Simulation summary

Crystal  Space group  Case  Theory  Remark  Result
amorphous Al2O3 with 7.2 OH per nm²  -  reaction O-H* + Mo(NMe2)4 → O-Mo(NMe2)3* + HNMe2 (Mo(NMe2)4 = tetrakis(dimethylamido)molybdenum), 1.11 nm² cell, gas at 10 Pa  transition-state theory on ωB97M-V//r²SCAN+rVV10  not checked against measurements; a lower, reacted state exists; a structure isn't fully relaxed; one patch of a glass that a learned potential made; the slab has a lower form  log10 k_des (k_des in s⁻¹) for the gaseous product at 250 °C 12.3
(110) surface of molybdenum with a 2×1 superstructure of oxygen in threefold hollows at half-monolayer coverage  -  C atom (in C2H5; bonded to 3 H and C) of reacted AlEt3 (split into C4H10Al (on O) and C2H5 (on Mo)), surface coverage 0.89 nm⁻²  PBEsol ΔSCF on r²SCAN+rVV10 geometries  its lab check passed, but had no case like this; other products may be lower  EB(C 1s) (EF = 0, calibrated to one experimental line) 284.18 eV
gas-phase bond cleavage in SiH2I2⁻ yielding SiHI2 + H⁻  -  -  ωB97M-V//ωB97X-D3(BJ)  not checked against measurements  dissociation energy at 0 K 4.07 eV
silanol-terminated SiO2 (α-cristobalite, (101) face) with 4.9 single ≡Si–OH sites per nm²  -  N atom (in C7H12HfNO2; bonded to 2 C and Hf; accepting an H bond from O) of the adsorbed product of the step O-Hf(C5H5)(NMe2)2* + H2O2 → O-Hf(C5H5)(NMe2)(OOH)* + HNMe2 (earlier: HfCp(NMe2)3 binds at O-H and loses NMe2 as HNMe2), surface coverage 0.61 nm⁻²  HSE06 ΔSCF on r²SCAN+rVV10 geometries  not checked against measurements; the product may have lower forms  N 1s core-level shift relative to N bonded to 2 C and one Hf in gas-phase CpHf(NMe2)3 0.29 eV
diamond cubic Si  -  platinum–oxygen defect pair (Pt_{Si}–O_{i}), charge +1, spin 1/2, about Cs symmetry, nucleus: O with 2 Si at 1.61 to 1.62 Å, part of the defect, 2.99 Å from the atom with the most spin  r²SCAN on HSE06 geometries  probably depends on the cell's size; in a test radical the isotropic part was over 25% off the all-electron value  isotropic ¹⁷O HFCC -12.0 MHz; axial component of the ¹⁷O hyperfine tensor, (A∥ − A_iso)/2 -0.17 MHz
gas-phase reaction HfCl4(NMe3) → HfCl4 + NMe3  -  -  a collision-limit estimate on ωB97M(2)//PBE0-D3(BJ)  not checked against measurements  upper-bound log10 k(p→∞) at 200 °C, with k in s⁻¹ 6.9; upper-bound log10 k(p→∞) at 300 °C, with k in s⁻¹ 8.9; upper-bound log10 k(p→∞) at 400 °C, with k in s⁻¹ 10.3
wurtzite GaN  -  fluorine–vacancy defect pair (F_{N}–v_{Ga}), net magnetization 2 μB (q = +1), 1 μB (q = 0)  r²SCAN  the spin is unsure; such barriers missed their lab check, and real ones can be far lower  Marcus barrier for electron capture in charge state +1 1.21 eV; classical hole capture barrier at charge 0 from the configuration coordinate diagram 0.06 eV; Marcus activation energy for hole capture by the defect in charge state 0 0.06 eV
Ge-O bond breaking by HCl(aq) in SiGe modeled as a GeH2(SiH3)-OH cluster  -  explicit solvation by 3 extra waters, 1 molar etchant in preassociated form, associative channel  ωB97M-V/SMD//B3LYP-D4  this method missed its lab check; no saddle was found, so a constrained structure stands in for it  electronic energy of TS2 (Ge-O bond cleavage) relative to the separated reactants -49.3 kJ mol⁻¹
amorphous InGaZnO4 of low density (5.24 g/cm³)  -  Zn atom (bonded to 4 O; 3.91 Å from the defect) at interstitial H (charge -1; as H on metal; nearest metals Zn at 1.7 Å, Zn at 1.8 Å, Ga at 3.3 Å, In at 3.5 Å and In at 3.6 Å)  r²SCAN  such values missed their lab check; a learned potential made the glass; usually not the lowest form at this charge; includes a lasting rearrangement of the glass  QCC C_Q for Zn-67 -31.5 MHz; EFG asymmetry parameter η 0.28
clean Ru(0001)  -  surface Ru atom (bonded to 9 Ru, and to C of the adsorbate; 0.1 Å above the adsorbate-free surface's top heavy atom; one of 2 alike) beside intact adsorbed RuCpEt(CO)2, surface coverage 0.99 nm⁻²  r²SCAN on r²SCAN+rVV10 geometries  at best metastable, as a reacted form is lower  ground-state partial charge on Ru from Bader analysis 0.06 e; Bader atomic charge q(Ru) in the core-hole final state, hole charge counted -0.24 e
(0001)-oriented 4H-SiC with a single OH attached to every outermost silicon atom  -  N atom (in C8H26N4Zr; bonded to 2 C and Zr; one of 2 alike) of reacted Zr(NMe2)4 (turned into C8H26N4Zr (with H2 from the slab, on O)), surface coverage 1.02 nm⁻²  HSE06 ΔSCF on r²SCAN+rVV10 geometries  not checked against measurements; an idealized termination; other products may be lower  N 1s core-level shift relative to N bonded to 2 C and Zr in gas-phase Zr(NMe2)4 -0.36 eV
amorphous TiO2 with 4.1 OH/nm²  -  reaction Ru(tmm)(CO)3 → Ru(tmm)(CO)2* + CO (Ru(tmm)(CO)3 = tricarbonyl(trimethylenemethane)ruthenium) at a full inhibitor layer of butanethiol (bound by BuSH + OH* → C4H9S* + H2O; 2.7 per nm²), less one molecule per cell,, A = 1.46 nm², P = 10 Pa  transition-state theory on ωB97M-V//r²SCAN+rVV10  not checked against measurements; from a constrained structure, not a true saddle; its electronic state is in doubt; one patch of a glass that a learned potential made; with estimated vibrations  log10(r_net / s⁻¹) per site at 150 °C, competing reactions neglected -16.5; log10(r_net / s⁻¹) per site at 250 °C, competing reactions neglected -13.5; log10(r_net / s⁻¹) per site at 350 °C, competing reactions neglected -11.5
lanthanum- and titanium-doped Pca2_1 HfO2 with the two dopants on 12.5% and 6.25% of the cation sites respectively and 3.12% of the O sites vacant for charge compensation  -  mechanically free, single SQS configuration Hf26La4Ti2O62, uniform polarization flip, spacer layers turn polar and polar layers turn into spacers  r²SCAN+rVV10  the polar phase is strongly distorted  average relative displacement of anions and cations on polarization reversal 0.414 Å; effective charge of an anion over its travel -1.97 e
Os  #194  free-standing (0001) nanofilm (thickness 1.73 nm), 8 ML thick  r²SCAN  -  geometry-optimised interlayer separation (layers 1 and 2 from the top) 2.081 Å; geometry-optimised interlayer separation (layers 2 and 3 from the top) 2.163 Å; geometry-optimised interlayer separation (layers 3 and 4 from the top) 2.173 Å
amorphous HfO2 with 6.7 OH per nm²  -  reaction [C2H3O2]* + Hf(OtBu)4 → OtBu* + [C2H3O2]Hf(OtBu)3* (Hf(OtBu)4 = tetrakis(tert-butoxo)hafnium) at a full inhibitor layer of acetic acid (bound by AcOH + OH* → C2H3O2* + H2O; 6.7 per nm²), 1.19 nm² cell  r²SCAN+rVV10  not checked against measurements; from a constrained structure, not a true saddle; one patch of a glass that a learned potential made; other bonds change too  transition-state level, with the zero of energy at the separated reactants 0.82 eV
wurtzite GaN with Sc on 41.7% of the cation sites  -  (0001) film at +2% biaxial strain, one quasi-random Ga28Sc20N48 cell, lowest unconstrained path found for polarization reversal in 48 formula units  LDA  not checked against measurements  ΔEsw (switching barrier) 56.7 meV per formula unit
zinc blende AlN with B on 8.33% of the cation sites and Lu on 8.33% of the cation sites  -  stress-free, one quasi-random Al40B4Lu4N48 cell  GGA-PBEsol  not checked against measurements  energy above the wurtzite phase 44.2 meV per formula unit
outward F diffusion at CoSi2(111) (Si-terminated)  -  2 F adatoms per cell (4.0 nm⁻²), the most weakly bound one resurfacing from its preferred site at most 2.58 Å deep to its preferred surface site while the rest remain adsorbed  RPBE on rescaled rev-vdW-DF2 geometries  not checked against measurements; the thin clean slab is slightly more stable with its upper planes slid; metastable, as a structure with a displaced host atom lies lower  overall electronic energy barrier (w/o ZPVE) 0.94 eV
W adatom on a free-standing 1T-PtS2 monolayer with a nearest-neighbour S divacancy across the layer, one vacancy in the top and one in the bottom face  -  -  RPBE on r²SCAN+rVV10 geometries  the same calculation in r2SCAN+rVV10 missed its lab check; the empty opening is metastable  transition-state energy for penetration relative to the free atom -5.47 eV
Al substituting for Cu at the coincidence interface of Al-terminated θ-CuAl2(001) with TiN(001)  -  Γ = 1/0.72 nm⁻² (antisite atoms), 1:4 surface-cell registry, azimuthal rotation 0°, TiN strained 0.3% and 0.3%  GGA-PBEsol  the same calculation in r2SCAN missed its lab check; an idealized interface, with no sites tried inside the TiN  change in work of separation per antisite atom from the Rice–Wang model, antisite on the CuAl2 fracture surface, negative for embrittlement -0.25 eV
substitutional Al at the Ta site 4.0 Å below the surface of Al-terminated Al3Ta(110)  -  -  BEEF-vdW on rescaled rev-vdW-DF2 geometries  the same calculation in rev-vdW-DF2 missed its lab check on pure metals  substitution energy of Al for Ta relative to bulk Al and bulk Ta 1.98 eV
thermal ALD of RuSi on Ru/Si-terminated CsCl-type RuSi(110) from Ru(EtCp)2, then Si3H8  -  doses: 10 Pa for 2 s then 100 Pa for 10 s, with 5 s purges  a mean-field microkinetic model on rev-vdW-DF2 (worse than guessing on published processes)  this model missed its lab check; growth from the precursor alone may be false; the model has no sink for the precursor's carbon, so any that stays limits growth; no growth of RuSi, with solid C favoured; that may be false, as this functional puts deposition too far uphill  net Ru atom uptake per ALD cycle at 400 °C 0.00 atoms/nm²; net Si atom uptake per ALD cycle at 400 °C 0.00 atoms/nm²
Al0.67Sc0.33N (wurtzite), La content 8.33% of cation sites  -  fully relaxed, single Al28Sc16La4N48 SQS  r²SCAN+rVV10  -  unit-cell volume per cation site 24.47 Å³; c/a 1.531; mean u parameter 0.3964
a-Si3N4 surface bearing 4.3 NH2 groups and 4.3 NH groups per nm²  -  reaction [C5H7O2]* + TiCl4 → Cl* + [C5H7O2]TiCl3 at a full inhibitor layer of acetylacetone (enol) (bound by Hacac + NH2* → C5H7O2* + NH3; 3.4 per nm²), A = 1.16 nm², P = 10 Pa  transition-state theory on HSE06-D3(BJ)//r²SCAN+rVV10  not checked against measurements; its edge-sharing tetrahedra may be unusually reactive; one patch of a glass that a learned potential made; the slab has a lower form; with estimated vibrations  Arrhenius activation energy for desorption of the gaseous product at 250 °C 0.92 eV; log10 k_des (k_des in s⁻¹) for the gaseous product at 250 °C 10.5